DFT results

r2SCAN+rVV10 run on beta-tungsten disilicide, substitutional iron impurity at the tungsten site (FeW), 1 in 9 finished: substitution energy = 1.19 eV
GGA-PBEsol run on SrCo2Al9 [P6/mmm], substitutional nickel impurity at the cobalt site (NiCo), 1 in 4 finished: substitution energy = 0.20 eV
r²SCAN run on MoSi2 [Pnma], Al substituting for Si (10-fold site), 1 in 16 finished: substitution energy = 0.43 eV
HSE06+D3(BJ) run on WSnS2Se2 [P-6m2], Pb substituting for Sn, 1 in 4 finished: substitution energy = 0.97 eV
vdW-DF2 run on Zr5NbC5 [C2/m], Hf substituting for Zr (site 1 of 3), 1 in 15 (remark: doubtful: it includes the strain energy of another functional's geometry) finished: substitution energy = 0.00 eV
SOGGA run on Al2BP2As [I-4m2], substitutional germanium impurity at the phosphorus site (GeP), 1 in 18 (remark: doubtful: it includes the strain energy of another functional's geometry) finished: substitution energy = 1.42 eV
PET-OMat-S (machine-learned potential) run on β-B3Si, substitutional carbon impurity at the boron site (CB) (site 4 of 4), 1 in 24 finished: substitution energy = 1.02 eV
r2SCAN+D3(BJ) run on pilsenite (Bi4Te3), substitutional magnesium impurity at the bismuth site (MgBi) (3-fold site), 1 in 16 finished: substitution energy = 0.56 eV
PET-OMat-S (machine-learned potential) run on GdNiZn [P31m], substitutional aluminum impurity at the nickel site (AlNi) (9-fold site), 1 in 9 finished: substitution energy = 0.60 eV
GGA-PBEsol run on Ag3NO3Se [R3c], substitutional germanium impurity at the oxygen site (GeO), 1 in 12 finished: substitution energy = 1.03 eV
r2SCAN-L run on 6R-tantalum diselenide, substitutional sulfur impurity at the selenium site (SSe) (site 2 of 4), 1 in 16 (remark: doubtful: it includes the strain energy of another functional's geometry) finished: substitution energy = -0.56 eV
r2SCAN+SOC run on TaN (tantalum nitride) [P-62m], substitutional zinc impurity at the tantalum site (ZnTa) (6-fold site), 1 in 18 finished: substitution energy = 3.87 eV